DFT results

Cs$_{4}$Np$_{3}$Se$_{8}$Th in No. 166
functional: r2SCAN+rVV10
minimum Th–Se interatomic distance: 2.94 Å
minimum Np–Se interatomic distance: 2.96 Å
minimum Cs–Se interatomic distance: 3.57 Å

MgO$_{6}$PaPu in No. 163
functional: r2SCAN meta-GGA
minimum Mg–O interatomic distance: 2.11 Å
minimum Pu–O interatomic distance: 2.13 Å
minimum Pa–O interatomic distance: 2.20 Å

AlCa$_{3}$Pd$_{3}$ in No. 63
functional: r2SCAN meta-GGA
minimum Pd–Al interatomic distance: 2.51 Å
shortest Pd–Pd distance: 2.76 Å
minimum Ca–Pd interatomic distance: 3.00 Å

Cd$_{3}$Cl$_{8}$Tl$_{2}$ in No. 12
functional: r2SCAN+rVV10
minimum Cd–Cl interatomic distance: 2.60 Å
minimum Tl–Cl interatomic distance: 3.08 Å

LiAlBr4 in I-4
functional: r2SCAN+rVV10
minimum Al–Br interatomic distance: 2.32 Å
minimum Li–Br interatomic distance: 2.52 Å

Ba2IrN in I-42d
functional: r2SCAN+rVV10
minimum Ir–N interatomic distance: 1.89 Å
minimum Ba–N interatomic distance: 2.89 Å

AlBa$_{3}$ in No. 62
functional: r2SCAN meta-GGA
minimum Ba–Al interatomic distance: 3.47 Å

Al$_{2}$AuCuSe$_{4}$ in No. 121
functional: r2SCAN meta-GGA
minimum Cu–Se interatomic distance: 2.41 Å
minimum Al–Se interatomic distance: 2.42 Å
minimum Au–Se interatomic distance: 2.59 Å